Calculated properties

[PET-MAD-S 1.6+D3(BJ) (machine-learned potential)] monoclinic SrBi2O4 (C2/m), uniaxially strained by -1% along [001] (remark: without LO-TO splitting): highest-frequency Γ mode without LO–TO splitting = 679 1/cm
[DFT-r2SCAN] hexagonal ZnO (P6_3mc): V/N = 12 A^3/atom
[optB88-vdW] LuTaS4 (C2/c), +0.5% uniaxial strain along [001]: V/N = 21 A^3/atom
[DFT-PBEsol] monoclinic BaCoS2O8 (C2/m): formation energy = -1.8 eV per atom
[DFT-HSE06] tetragonal HfTa2W3C6 (P4mm): calculated bandgap = 0.0 eV
[DFT (LDA)] monoclinic Sr4Mg4SiGe3 (Pm): ΔH_mix relative to SrMgSi (Pnma) and SrMgGe (Pnma) = -0.006 meV atom⁻¹
[rVV10] rhombohedral Sc2GeSe4 (R-3m): V/N = 26 A^3/atom
[r2SCAN+rVV10] Zr3Co6Al2In (Immm): average DOS within approximately ±0.4 eV of the Fermi level = 0.492 states/eV per atom, spin polarisation near the Fermi level = 38.48 %, maximum spin magnetic moment on a single atom = 0.811 μ_B, ΔH_mix relative to ZrCo2Al (Fm-3m) and ZrCo2In (Fm-3m) = 4.228 meV atom⁻¹